[DFT (r2SCAN)] Na2NbVS4 in P-6m2 (remark: doubtful: the gap is so narrow that the bands may be inverted): electron band mass = 0.86 mₑ